Computed values

Crystal; System; Functional; Remark; Result
initially bare (110)-oriented rutile SnO2 after a surface uptake of 0.8 × 10¹⁴ HF/cm²; reaction HF(g) → HF(surface, split or whole), 1.29 nm² cell; r2SCAN+rVV10; "not checked against measurements; sensitive to the slab's thickness"; mean reaction energy (from zero up to this coverage) -2.29 eV
4H polytype SiC(11-20), adsorbed O coverage 7.5 nm⁻² on the initially clean surface; removal of one surface atom as CO2(g), 1.07 nm² cell; HSE06//r2SCAN+rVV10; "not checked against measurements; a rebuilt layer, which a real surface needn't reach; an upper bound"; removal energy (at the easiest site found, with any ligands taken from the surface) 4.94 eV
the reaction cyclo[CH(SiCl3)CHCHCHCH]* → cyclo[CH(SiCl2)CHCHCHCH]* + Cl* on Si/Ti-terminated C54-TiSi2(131) (axes a < b < c); -; harmonic transition-state theory on RPBE//rev-vdW-DF2; -; "log10 of the forward rate constant in s⁻¹ (200 °C) 5.1; log10 of the forward rate constant in s⁻¹ (300 °C) 6.4; log10 of the forward rate constant in s⁻¹ (400 °C) 7.2; log10 of the backward rate constant in s⁻¹ (300 °C, per site at unit coverages) -9.3; log10 of the reaction probability per collision from the gas (300 °C) -11.0"
gaseous B(iPr)3; name: triisopropylborane; binary-encounter-Bethe (BEB) theory on G0W0 levels//ωB97X-D3(BJ); not checked against measurements; "electron-impact ionization rate coefficient (Maxwellian electrons, kT = 2 eV) 5.4e-16 m³/s; electron-impact ionization rate coefficient (Maxwellian electrons, kT = 3 eV) 5e-15 m³/s; electron-impact ionization rate coefficient (Maxwellian electrons, kT = 5 eV) 3.6e-14 m³/s; electron-impact ionization rate coefficient (Maxwellian electrons, kT = 10 eV) 2e-13 m³/s"